Relaxed structures from a DFT study of these cases:
- the Cu-S pair (Cu on Ru's site and S on Ru's site) in Ru (P63/mmc); 96-site supercell
- Cu on Ru's site in Ru (P63/mmc); 96-site supercell
- S on Ru's site in Ru (P63/mmc); 96-site supercell

They can include metastable forms, forms that only their symmetry keeps from distorting, and reference structures, such as a clean host or a free molecule. Many lattices were held, and may come from another functional. Learned potentials proposed many of the starting structures, and made any amorphous part.

A supercell with Cu in place of Ru and S in place of Ru (1 Cu, 94 Ru and 1 S atoms), relaxed in r2SCAN:
96
Lattice="10.8325 0 0 -5.4162 9.3812 0 0 0 12.8055" pbc="T T T"
Ru 1.347 8.595 1.05
Cu 0.032 1.582 1.052
Ru 2.713 1.567 1.056
Ru 5.405 1.56 1.064
Ru 8.13 1.571 1.076
Ru -1.349 3.912 1.072
Ru 1.36 3.911 1.056
Ru 4.063 3.909 1.062
Ru 6.766 3.911 1.062
Ru 2.699 6.247 1.064
Ru 5.416 6.25 1.062
Ru -2.71 6.253 1.061
Ru -0.006 6.252 1.062
Ru -4.057 8.602 1.072
Ru -1.358 8.595 1.062
Ru 4.071 8.601 1.076
S 9.062 0.541 3.191
Ru 1.365 0.794 3.217
Ru 4.02 0.779 3.198
Ru 6.709 0.777 3.2
Ru 0.016 3.13 3.217
Ru 2.71 3.128 3.194
Ru 5.416 3.123 3.205
Ru 8.112 3.189 3.195
Ru 1.331 5.438 3.198
Ru -1.358 5.476 3.203
Ru 4.058 5.474 3.205
Ru 6.759 5.466 3.201
Ru -2.707 7.812 3.203
Ru -0.001 7.817 3.203
Ru 2.673 7.767 3.2
Ru 5.463 7.776 3.195
Ru 2.712 1.565 5.338
Ru 5.408 1.56 5.34
Ru 8.133 1.567 5.329
Ru -1.348 3.905 5.326
Ru 1.357 3.911 5.338
Ru 4.064 3.91 5.335
Ru 6.773 3.913 5.342
Ru 2.701 6.249 5.34
Ru -2.711 6.253 5.345
Ru -0.002 6.254 5.336
Ru 5.421 6.254 5.342
Ru -4.063 8.607 5.326
Ru -1.355 8.598 5.336
Ru 1.35 8.597 5.35
Ru 4.07 8.605 5.329
Ru 0.012 1.57 5.366
Ru 1.36 0.779 7.475
Ru 4.063 0.784 7.472
Ru 6.773 0.785 7.47
Ru 9.484 0.785 7.458
Ru 0.001 3.133 7.475
Ru 2.71 3.128 7.468
Ru 5.419 3.127 7.471
Ru 8.128 3.128 7.472
Ru -1.349 5.47 7.467
Ru 1.357 5.472 7.472
Ru 4.063 5.474 7.471
Ru 6.769 5.472 7.475
Ru -2.708 7.823 7.467
Ru 0.006 7.821 7.472
Ru 2.712 7.819 7.47
Ru 5.419 7.82 7.472
Ru 0.002 1.565 9.611
Ru 2.713 1.563 9.608
Ru 5.419 1.563 9.604
Ru 8.128 1.569 9.605
Ru -1.355 3.91 9.599
Ru 1.356 3.914 9.608
Ru 4.063 3.909 9.605
Ru 6.776 3.908 9.608
Ru -2.706 6.255 9.6
Ru 0 6.256 9.606
Ru 2.709 6.256 9.604
Ru 5.419 6.259 9.608
Ru -4.061 8.598 9.599
Ru -1.352 8.598 9.606
Ru 1.362 8.604 9.608
Ru 4.069 8.6 9.605
Ru 1.351 0.784 11.718
Ru 4.065 0.781 11.733
Ru 6.769 0.783 11.74
Ru 9.491 0.789 11.731
Ru 0.001 3.124 11.718
Ru 2.71 3.128 11.742
Ru 5.416 3.126 11.735
Ru -1.358 5.47 11.736
Ru 1.355 5.475 11.733
Ru 4.061 5.473 11.735
Ru 6.77 5.472 11.73
Ru -2.712 7.815 11.736
Ru 0.003 7.819 11.737
Ru 2.709 7.816 11.74
Ru 8.13 3.124 11.758
Ru 5.416 7.824 11.758

A supercell with Cu in place of Ru and S in place of Ru (1 Cu, 94 Ru and 1 S atoms), relaxed in r2SCAN:
96
Lattice="10.8325 0 0 -5.4162 9.3812 0 0 0 12.8055" pbc="T T T"
S 3.619 8.816 1.031
Cu 0.05 1.618 1.069
Ru 2.711 1.571 1.067
Ru 5.406 1.559 1.067
Ru 8.096 1.6 1.069
Ru -1.361 3.92 1.067
Ru 1.37 3.948 1.066
Ru 4.059 3.909 1.067
Ru 6.759 3.933 1.067
Ru 2.693 6.183 1.067
Ru 5.433 6.232 1.069
Ru -2.702 6.253 1.067
Ru 0.001 6.257 1.067
Ru -4.029 8.579 1.069
Ru -1.396 8.598 1.067
Ru 1.285 8.605 1.068
Ru 1.338 0.774 3.204
Ru 4.058 0.782 3.206
Ru 6.762 0.785 3.216
Ru 9.492 0.777 3.216
Ru 0.005 3.121 3.21
Ru 2.707 3.128 3.203
Ru 5.413 3.126 3.207
Ru 8.12 3.128 3.198
Ru -1.352 5.469 3.206
Ru 1.353 5.471 3.209
Ru 4.069 5.473 3.202
Ru 6.775 5.468 3.212
Ru -2.701 7.809 3.213
Ru -0.009 7.823 3.206
Ru 2.719 7.811 3.194
Ru 5.427 7.817 3.214
Ru 0 1.563 5.323
Ru 2.705 1.559 5.331
Ru 5.419 1.562 5.34
Ru 8.125 1.561 5.333
Ru -1.351 3.909 5.333
Ru 1.351 3.913 5.335
Ru 4.061 3.911 5.332
Ru 6.775 3.907 5.338
Ru -2.706 6.251 5.339
Ru 0.002 6.255 5.335
Ru 2.709 6.254 5.332
Ru 5.419 6.255 5.336
Ru -4.057 8.6 5.329
Ru -1.354 8.601 5.339
Ru 1.354 8.599 5.337
Ru 4.065 8.597 5.323
Ru 1.35 0.779 7.469
Ru 4.06 0.787 7.47
Ru 6.774 0.78 7.469
Ru 9.484 0.783 7.47
Ru 0.005 3.126 7.47
Ru 2.708 3.127 7.469
Ru 5.416 3.127 7.47
Ru 8.128 3.128 7.47
Ru -1.35 5.47 7.47
Ru 1.359 5.471 7.469
Ru 4.064 5.477 7.468
Ru 6.771 5.472 7.471
Ru -2.707 7.819 7.471
Ru 0.001 7.821 7.469
Ru 2.712 7.814 7.47
Ru 5.421 7.824 7.47
Ru 0.002 1.565 9.616
Ru 2.706 1.56 9.609
Ru 5.42 1.563 9.599
Ru 8.125 1.563 9.607
Ru -1.35 3.911 9.606
Ru 1.352 3.914 9.604
Ru 4.062 3.913 9.606
Ru 6.775 3.908 9.602
Ru -2.705 6.253 9.601
Ru 0.002 6.256 9.603
Ru 2.711 6.255 9.604
Ru 5.419 6.257 9.606
Ru -4.057 8.602 9.613
Ru -1.354 8.603 9.601
Ru 1.354 8.601 9.602
Ru 4.066 8.599 9.616
Ru 1.34 0.777 11.736
Ru 4.059 0.784 11.734
Ru 6.761 0.788 11.724
Ru 9.491 0.784 11.726
Ru 0.006 3.123 11.728
Ru 2.708 3.13 11.735
Ru 5.413 3.128 11.733
Ru 8.121 3.13 11.742
Ru -1.351 5.471 11.734
Ru 1.354 5.474 11.729
Ru 4.07 5.474 11.737
Ru 6.775 5.471 11.729
Ru -2.702 7.811 11.728
Ru -0.009 7.825 11.732
Ru 2.713 7.811 11.747
Ru 5.427 7.819 11.731

A supercell with Cu in place of Ru and S in place of Ru (1 Cu, 94 Ru and 1 S atoms), relaxed in r2SCAN:
96
Lattice="10.8325 0 0 -5.4162 9.3812 0 0 0 12.8055" pbc="T T T"
Cu 0 1.569 1.079
Ru 2.717 1.571 1.073
Ru 5.416 1.559 1.072
Ru 8.116 1.571 1.073
Ru -1.355 3.913 1.071
Ru 1.355 3.913 1.071
Ru 4.062 3.903 1.074
Ru 6.77 3.903 1.074
Ru 5.416 6.239 1.089
Ru -2.713 6.251 1.066
Ru 0 6.255 1.075
Ru 2.713 6.251 1.066
Ru -4.06 8.568 1.057
Ru -1.349 8.599 1.071
Ru 1.349 8.599 1.071
Ru 4.06 8.568 1.057
Ru 1.343 0.784 3.208
Ru 4.065 0.78 3.203
Ru 6.767 0.78 3.203
Ru 9.489 0.784 3.208
Ru 0 3.116 3.219
Ru 2.707 3.125 3.201
Ru 5.416 3.125 3.206
Ru 8.125 3.125 3.201
Ru -1.36 5.474 3.2
Ru 1.36 5.474 3.2
Ru 4.06 5.468 3.207
Ru 6.772 5.468 3.207
Ru -2.708 7.816 3.191
Ru 0 7.818 3.206
Ru 2.709 7.816 3.191
Ru 5.416 7.813 3.184
Ru 0 1.556 5.327
Ru 2.708 1.56 5.331
Ru 5.416 1.56 5.339
Ru 8.124 1.56 5.331
Ru -1.352 3.912 5.333
Ru 1.352 3.912 5.333
Ru 4.058 3.905 5.336
Ru 6.775 3.905 5.336
Ru -2.712 6.257 5.336
Ru 0 6.252 5.333
Ru 2.712 6.257 5.336
Ru 5.416 6.256 5.334
Ru -4.058 8.597 5.331
Ru -1.355 8.596 5.333
Ru 1.355 8.596 5.333
Ru 4.058 8.597 5.331
Ru 1.355 0.783 7.469
Ru 4.06 0.783 7.468
Ru 6.773 0.783 7.468
Ru 9.478 0.783 7.469
Ru 0 3.124 7.468
Ru 2.705 3.125 7.465
Ru 5.416 3.125 7.471
Ru 8.127 3.125 7.465
Ru -1.359 5.473 7.47
Ru 1.359 5.473 7.47
Ru 4.06 5.471 7.47
Ru 6.773 5.471 7.47
Ru -2.709 7.819 7.475
Ru 0 7.821 7.465
Ru 2.709 7.819 7.475
Ru 5.416 7.819 7.481
Ru 0 1.573 9.587
Ru 2.71 1.572 9.608
Ru 5.416 1.56 9.599
Ru 8.123 1.572 9.608
Ru -1.352 3.915 9.606
Ru 1.352 3.915 9.606
Ru 4.06 3.905 9.598
Ru 6.772 3.905 9.598
Ru 5.416 6.244 9.587
Ru -2.713 6.251 9.603
Ru 0 6.257 9.599
Ru 2.713 6.251 9.603
Ru -4.059 8.592 9.62
Ru -1.352 8.601 9.6
Ru 1.352 8.601 9.6
Ru 4.059 8.592 9.62
Ru 1.376 0.846 11.731
Ru 4.064 0.785 11.739
Ru 6.768 0.785 11.739
Ru 9.456 0.846 11.731
Ru 0 3.119 11.727
Ru 5.416 3.127 11.736
Ru 2.725 3.163 11.745
Ru 8.107 3.163 11.745
Ru -1.356 5.475 11.741
Ru 1.356 5.475 11.741
Ru 4.055 5.45 11.739
Ru 6.778 5.45 11.739
Ru -2.646 7.794 11.738
Ru 0 7.829 11.736
Ru 2.646 7.794 11.738
S 5.416 8.33 11.692

A supercell with Cu in place of Ru and S in place of Ru (1 Cu, 94 Ru and 1 S atoms), relaxed in r2SCAN:
96
Lattice="10.8325 0 0 -5.4162 9.3812 0 0 0 12.8055" pbc="T T T"
Cu 0 1.564 1.04
Ru 2.715 1.563 1.071
Ru 5.416 1.563 1.064
Ru 8.118 1.563 1.071
Ru -1.357 3.915 1.071
Ru 1.357 3.915 1.071
Ru 4.06 3.908 1.068
Ru 6.773 3.908 1.068
Ru -2.708 6.254 1.064
Ru 0 6.257 1.068
Ru 2.708 6.254 1.064
Ru 5.416 6.257 1.068
Ru -4.059 8.594 1.071
Ru -1.352 8.598 1.068
Ru 1.352 8.598 1.068
Ru 4.059 8.594 1.071
Ru 1.298 0.814 3.185
Ru 4.073 0.778 3.196
Ru 6.759 0.778 3.196
Ru 9.535 0.814 3.185
Ru 0 3.062 3.185
Ru 2.709 3.128 3.196
Ru 5.416 3.131 3.199
Ru 8.123 3.128 3.196
Ru -1.357 5.484 3.196
Ru 1.357 5.484 3.196
Ru 4.065 5.471 3.199
Ru 6.767 5.471 3.199
Ru -2.699 7.81 3.196
Ru 0 7.818 3.203
Ru 2.699 7.81 3.196
Ru 5.416 7.817 3.196
Ru 2.746 1.568 5.312
Ru 5.416 1.561 5.337
Ru 8.087 1.568 5.312
Ru -1.377 3.939 5.312
Ru 1.377 3.939 5.312
Ru 4.059 3.907 5.333
Ru 6.774 3.907 5.333
Ru -2.706 6.256 5.337
Ru 0 6.253 5.335
Ru 2.706 6.256 5.337
Ru 5.416 6.258 5.333
Ru -4.047 8.565 5.312
Ru -1.355 8.6 5.335
Ru 1.355 8.6 5.335
Ru 4.047 8.565 5.312
S 0 1.564 5.849
Ru 1.4 0.755 7.491
Ru 4.059 0.783 7.473
Ru 6.773 0.783 7.473
Ru 9.433 0.755 7.491
Ru 2.712 3.129 7.468
Ru 5.416 3.128 7.475
Ru 8.12 3.129 7.468
Ru 0 3.18 7.491
Ru -1.354 5.469 7.473
Ru 1.354 5.469 7.473
Ru 4.063 5.472 7.475
Ru 6.77 5.472 7.475
Ru -2.711 7.819 7.473
Ru 0 7.818 7.475
Ru 2.711 7.819 7.473
Ru 5.416 7.813 7.468
Ru 0 1.564 9.627
Ru 2.715 1.569 9.614
Ru 5.416 1.563 9.607
Ru 8.118 1.569 9.614
Ru -1.362 3.912 9.614
Ru 1.362 3.912 9.614
Ru 4.056 3.905 9.611
Ru 6.776 3.905 9.611
Ru -2.707 6.255 9.607
Ru 0 6.254 9.607
Ru 2.707 6.255 9.607
Ru 5.416 6.261 9.611
Ru -4.063 8.591 9.614
Ru -1.354 8.6 9.607
Ru 1.354 8.6 9.607
Ru 4.063 8.591 9.614
Ru 1.351 0.784 11.727
Ru 4.066 0.781 11.739
Ru 6.766 0.781 11.739
Ru 9.482 0.784 11.727
Ru 0 3.123 11.727
Ru 5.416 3.129 11.735
Ru -1.355 5.476 11.739
Ru 1.355 5.476 11.739
Ru 4.064 5.471 11.735
Ru 6.769 5.471 11.735
Ru -2.706 7.815 11.739
Ru 0 7.818 11.737
Ru 2.706 7.815 11.739
Ru 2.706 3.126 11.759
Ru 8.126 3.126 11.759
Ru 5.416 7.82 11.759

A supercell with Cu in place of Ru and S in place of Ru (1 Cu, 94 Ru and 1 S atoms), relaxed in r2SCAN:
96
Lattice="10.8325 0 0 -5.4162 9.3812 0 0 0 12.8055" pbc="T T T"
Cu -0.027 1.529 1.06
Ru 2.735 1.506 1.062
Ru 5.416 1.562 1.066
Ru 8.118 1.559 1.068
Ru -1.392 3.915 1.055
Ru 4.091 3.91 1.061
Ru 6.793 3.902 1.069
Ru -2.708 6.259 1.065
Ru -0.041 6.294 1.061
Ru 2.735 6.294 1.061
Ru 5.413 6.252 1.066
Ru -4.069 8.594 1.066
Ru -1.348 8.606 1.068
Ru 1.355 8.593 1.066
Ru 4.051 8.574 1.069
S 1.638 4.094 1.377
Ru 1.344 0.788 3.207
Ru 4.068 0.782 3.211
Ru 6.766 0.78 3.205
Ru 9.489 0.784 3.212
Ru -0.001 3.124 3.198
Ru 2.734 3.101 3.217
Ru 5.424 3.129 3.209
Ru 8.131 3.121 3.202
Ru -1.36 5.473 3.198
Ru 1.357 5.513 3.223
Ru 4.073 5.476 3.214
Ru 6.773 5.473 3.207
Ru -2.707 7.817 3.208
Ru 0 7.814 3.21
Ru 2.712 7.82 3.212
Ru 5.419 7.815 3.198
Ru 0.004 1.567 5.322
Ru 2.707 1.552 5.339
Ru 5.419 1.565 5.34
Ru 8.124 1.559 5.331
Ru -1.346 3.911 5.318
Ru 1.353 3.907 5.338
Ru 4.067 3.909 5.34
Ru 6.776 3.907 5.338
Ru -2.704 6.251 5.338
Ru -0.007 6.257 5.344
Ru 2.715 6.259 5.347
Ru 5.413 6.255 5.34
Ru -4.062 8.604 5.333
Ru -1.353 8.6 5.34
Ru 1.355 8.6 5.337
Ru 4.062 8.601 5.337
Ru 1.352 0.786 7.479
Ru 4.061 0.781 7.47
Ru 6.771 0.783 7.47
Ru 9.48 0.782 7.466
Ru -0.002 3.126 7.471
Ru 2.706 3.122 7.471
Ru 5.417 3.128 7.47
Ru 8.127 3.126 7.465
Ru -1.354 5.468 7.478
Ru 1.352 5.473 7.471
Ru 4.06 5.47 7.481
Ru 6.771 5.475 7.469
Ru -2.713 7.819 7.47
Ru -0.002 7.819 7.469
Ru 2.711 7.821 7.47
Ru 5.417 7.819 7.47
Ru -0.004 1.564 9.605
Ru 2.707 1.563 9.617
Ru 5.416 1.567 9.603
Ru 8.123 1.56 9.606
Ru -1.355 3.909 9.609
Ru 1.35 3.909 9.618
Ru 4.058 3.905 9.604
Ru 6.772 3.907 9.601
Ru -2.707 6.254 9.602
Ru 0 6.256 9.608
Ru 2.706 6.257 9.599
Ru 5.412 6.256 9.604
Ru -4.062 8.604 9.609
Ru -1.355 8.6 9.601
Ru 1.353 8.6 9.605
Ru 4.058 8.601 9.604
Ru 1.342 0.801 11.737
Ru 4.07 0.777 11.73
Ru 6.767 0.782 11.736
Ru 9.487 0.779 11.729
Ru -0.008 3.124 11.702
Ru 2.685 3.118 11.727
Ru 5.42 3.131 11.734
Ru 8.118 3.121 11.735
Ru -1.356 5.471 11.74
Ru 1.345 5.466 11.716
Ru 4.059 5.47 11.731
Ru 6.77 5.473 11.73
Ru -2.71 7.818 11.732
Ru -0.006 7.82 11.731
Ru 2.709 7.819 11.732
Ru 5.415 7.815 11.739

A supercell with Cu in place of Ru and S in place of Ru (1 Cu, 94 Ru and 1 S atoms), relaxed in r2SCAN:
96
Lattice="10.8325 0 0 -5.4162 9.3812 0 0 0 12.8055" pbc="T T T"
S 4.443 8.938 0.979
Ru 2.726 1.569 1.066
Ru 5.416 1.558 1.068
Ru 8.075 1.597 1.068
Cu 0.067 1.675 1.069
Ru -1.358 3.93 1.069
Ru 4.056 3.908 1.068
Ru 6.782 3.915 1.066
Ru 1.383 3.956 1.067
Ru 2.691 6.225 1.073
Ru 5.426 6.201 1.068
Ru -2.706 6.254 1.066
Ru 0 6.256 1.069
Ru -4.031 8.584 1.068
Ru -1.332 8.604 1.065
Ru 1.323 8.595 1.073
Ru 1.35 0.789 3.221
Ru 4.065 0.781 3.207
Ru 6.768 0.775 3.199
Ru 9.483 0.763 3.189
Ru 0.006 3.134 3.22
Ru 2.71 3.125 3.205
Ru 5.417 3.126 3.211
Ru 8.127 3.126 3.199
Ru -1.359 5.474 3.208
Ru 1.351 5.47 3.213
Ru 4.059 5.473 3.202
Ru 6.774 5.466 3.207
Ru -2.704 7.821 3.202
Ru -0.006 7.816 3.212
Ru 2.7 7.807 3.222
Ru 5.403 7.812 3.211
Ru -0.003 1.562 5.325
Ru 2.706 1.556 5.332
Ru 5.42 1.558 5.337
Ru 8.126 1.558 5.327
Ru -1.354 3.908 5.336
Ru 1.354 3.911 5.339
Ru 4.059 3.91 5.334
Ru 6.777 3.906 5.337
Ru -2.71 6.253 5.338
Ru -0.001 6.252 5.337
Ru 2.705 6.251 5.338
Ru 5.419 6.256 5.324
Ru -4.061 8.598 5.329
Ru -1.356 8.599 5.338
Ru 1.352 8.6 5.341
Ru 4.058 8.6 5.322
Ru 1.348 0.778 7.465
Ru 4.061 0.784 7.47
Ru 6.773 0.778 7.467
Ru 9.478 0.783 7.47
Ru 0.003 3.127 7.47
Ru 2.708 3.123 7.47
Ru 5.416 3.125 7.47
Ru 8.126 3.124 7.469
Ru -1.358 5.469 7.47
Ru 1.357 5.47 7.473
Ru 4.062 5.476 7.468
Ru 6.767 5.471 7.468
Ru -2.711 7.818 7.468
Ru -0.001 7.818 7.472
Ru 2.709 7.815 7.47
Ru 5.414 7.818 7.469
Ru 0 1.569 9.611
Ru 2.707 1.559 9.605
Ru 5.42 1.559 9.602
Ru 8.12 1.563 9.602
Ru -1.356 3.912 9.603
Ru 1.355 3.916 9.603
Ru 4.057 3.913 9.606
Ru 6.776 3.909 9.6
Ru -2.711 6.256 9.599
Ru -0.002 6.255 9.606
Ru 2.708 6.257 9.608
Ru 5.416 6.256 9.609
Ru -4.061 8.6 9.606
Ru -1.355 8.601 9.6
Ru 1.356 8.604 9.607
Ru 4.059 8.605 9.615
Ru 1.356 0.793 11.713
Ru 4.068 0.783 11.733
Ru 6.769 0.778 11.742
Ru 9.489 0.791 11.745
Ru 0.008 3.14 11.718
Ru 2.711 3.129 11.736
Ru 5.417 3.128 11.729
Ru 8.129 3.126 11.74
Ru -1.359 5.476 11.732
Ru 1.354 5.477 11.732
Ru 4.059 5.475 11.739
Ru 6.772 5.47 11.73
Ru -2.703 7.823 11.734
Ru -0.002 7.819 11.731
Ru 2.705 7.815 11.734
Ru 5.413 7.814 11.732
